bare Ta(110), inhibitor layer of butanethiol (bound by BuSH → C4H9S* + ½ H2), 1.23 nm² cell; RPBE//r2SCAN+rVV10 (remark: r2SCAN+rVV10 missed its lab check on layers' densities and losses); saturation coverage θ_sat (filled until no sites remain or further molecules gain over 2.0 eV less than the first) 4.1 molecules per nm²